PdIr7Si4 (I-42m) by DFT-HSE06 → near-Fermi-level density of states (DOS, window half-width ≈ 0.4 eV) 0.428 states/eV per atom, G_H 71.61 GPa, Young's modulus (Voigt–Reuss–Hill average) 197.3 GPa, stiffness matrix element C11 509.8 GPa, stiffness matrix element C12 149.4 GPa, stiffness matrix element C13 145.4 GPa
Re4S4Te3Se (R3m, #160), +1% isotropic strain within the (0001) plane by rev-vdW-DF2 → near-Fermi-level density of states (DOS, window half-width ≈ 0.4 eV) 0.111 states/eV per atom, strain-induced change in total energy 2.263 meV/atom, average in-plane normal stress (+ tensile, − compressive) 1.684 GPa
Sn4HgCd3Se4 (P3m1, #156) by DFT-PBEsol → near-Fermi-level density of states (DOS, window half-width ≈ 0.4 eV) 0.326 states/eV per atom, maximum zone-centre vibrational frequency of the computational cell 152.8 cm-1, energy relative to the composition-weighted average of HgSnSe and CdSnSe in their P3m1 forms 0.858 meV/atom
OsNb11 (Immm, #71), at 6 GPa by DFT-PBEsol → near-Fermi-level density of states (DOS, window half-width ≈ 0.4 eV) 1.037 states/eV per atom
InNbHf2 (Cmmm, #65) by MS0 → near-Fermi-level density of states (DOS, window half-width ≈ 0.4 eV) 0.933 states/eV per atom
In2GaZnAu4Ba2 (C222, #21) by r2SCAN+SOC → near-Fermi-level density of states (DOS, window half-width ≈ 0.4 eV) 0.519 states/eV per atom, energy relative to the composition-weighted average of BaAu2ZnIn and BaAu2GaIn in their I-4m2 forms 1.666 meV/atom
TiMo3S6Te2 (P3m1), on the lattice of ZrMo3S6Te2 by BEEF-vdW → near-Fermi-level density of states (DOS, window half-width ≈ 0.4 eV) 0.267 states/eV per atom, highest spin magnetic moment among all atomic sites 0.083 μB
TiSc (P-6m2, #187), 3/3 SL by DFT-PBEsol → near-Fermi-level density of states (DOS, window half-width ≈ 0.4 eV) 1.434 states/eV per atom, spin polarization around the Fermi energy -0.51 %, highest spin magnetic moment among all atomic sites 0.299 μB, direction-averaged ω_p 2.628 eV, bare in-plane plasma frequency ω_p,ab 2.810 eV, c-axis Drude plasma frequency 2.220 eV
In3Sc6CdMg2 (C2/m, #12), -1.2% isotropic strain within the (100) plane by DFT-r2SCAN → near-Fermi-level density of states (DOS, window half-width ≈ 0.4 eV) 0.793 states/eV per atom, strain-induced change in total energy 2.423 meV/atom, average in-plane normal stress (+ tensile, − compressive) -1.480 GPa
RuSi (R-3m, #166) by DFT-r2SCAN → near-Fermi-level density of states (DOS, window half-width ≈ 0.4 eV) 0.137 states/eV per atom, G_H 120.6 GPa, Young's modulus (Voigt–Reuss–Hill average) 316.5 GPa, stiffness matrix element C11 435.6 GPa, stiffness matrix element C12 189.1 GPa, stiffness matrix element C13 223.8 GPa
Ni3Pd2CrP3 (Amm2, #38) by DFT-PBEsol → near-Fermi-level density of states (DOS, window half-width ≈ 0.4 eV) 0.454 states/eV per atom, spin polarization around the Fermi energy 6.78 %, G_H 69.00 GPa, Young's modulus (Voigt–Reuss–Hill average) 186.5 GPa, maximum zone-centre vibrational frequency of the computational cell 386.4 cm-1, highest spin magnetic moment among all atomic sites 1.584 μB
Zn3MgBa4Ge4 (I-42m, #121) by DFT-HSE06 → near-Fermi-level density of states (DOS, window half-width ≈ 0.4 eV) 0.113 states/eV per atom